DFT results

compound, space group, case, functional, remark, result
alpha-cristobalite SiO2 (101) surface carrying 4.9 × 10¹⁴ single silanols/cm², -, "band of the antisymmetric C-H stretch of CH3 bonded to O (4 modes per cell) at the reacting site after the step O-H* + SiPh(OMe)3 → O-SiPh(OMe)2* + MeOH, 1.6 nm² cell", PBEsol, not checked against measurements; the product may have lower forms, IIR per cell (E ⊥ surface) 2.0 km/mol
non-crystalline InGaZnO4 formed by cooling at 270 kelvin per picosecond, -, "O atom (bonded to 2 In and 1 Ga; to 3 In and 1 Ga without the defect; 2.84 Å from the defect) at an O vacancy holding one H (charge +1; as H on metal; the missing O was bonded to 2 In and 2 Zn; nearest metals Zn at 1.7 Å, Zn at 2.0 Å, In at 2.1 Å, In at 3.0 Å and In at 3.5 Å)", LAK on r2SCAN geometries, such values missed their lab check; a learned potential made the glass, ¹⁷O quadrupolar coupling constant C_Q 4.21 MHz
4L-MoSe2 in the AbA-BcB-CbC-AcA configuration, -, "sites lettered from the bottom, anions in capitals", r2SCAN+rVV10, -, in-plane lattice constant held at the single-layer value 3.302 Å
Ru(PhEt)(chd) adsorbed on Ru(0001) precovered with 7.5 NH per nm², -, "1.59 nm² cell, PhEt: ethylbenzene, chd: 1,3-cyclohexadiene", optB88-vdW//rev-vdW-DF2, the same calculation in rev-vdW-DF2 missed its lab check on clean surfaces; it binds differently on the clean surface, change in E_ads with respect to the pristine surface (positive = less strongly bound) 0.63 eV
"Si(001)-(2×1):H surface with SB steps of the nonrebonded type, bare only at the reaction site", -, "reaction Si2H5* + H* → SiH2* + SiH4(g) (elimination from an adsorbed fragment; the group's SiH3 leaves with the other site's H) at two neighbouring atoms of a step's edge (Si-Si2H5 and Si-H), 4.73 nm² cell", HSE06-D3(BJ)//r2SCAN+rVV10 with a ωB97M-V cluster correction, not checked against measurements, ΔE‡ 2.83 eV; reverse barrier height with respect to the products in their adsorbed state 0.40 eV
HfO2 in the polar orthorhombic Pca2_1 phase, -, "(001) film at -1% biaxial strain, uniform polarization reversal with oxygen crossing the cation planes, through Pbcm", r2SCAN+rVV10, this method missed its lab check; real films switch at far lower fields, "theoretical intrinsic coercivity from the steepest slope of the polarization-reversal path, forward 18.1 MV/cm; theoretical intrinsic coercivity from the steepest slope of the polarization-reversal path, backward 18.1 MV/cm"
α-Al2O3, R-3c, "Cu on Al's site, charge +1, spin 1/2, about C1 symmetry, nucleus: O with 3 Al at 1.87 to 1.99 Å and 1 Cu at 1.92 Å, 1.92 Å from the atom with the most spin", HSE06, -, a_iso(¹⁷O) -34.0 MHz; ¹⁷O dipolar hyperfine coupling T (A∥ = a_iso + 2T) -18.9 MHz; ¹⁷O quadrupole coupling constant -6.45 MHz; asymmetry parameter η 0.52; ∫(ρ↑ − ρ↓) dV over the atom's Voronoi cell 0.106 electrons; s-projected spin magnetization within the atom's PAW sphere 0.005 electrons
adsorbate-free Mo(110), -, "reaction AlMe3 → AlMe2* + Me* (dissociative adsorption), 1.12 nm² cell", r2SCAN+rVV10, -, "ZPE(adsorbed state before reaction) − ZPE(separated reactants) -0.01 eV; ZPE correction to the reaction energy, separated reactants → product -0.01 eV"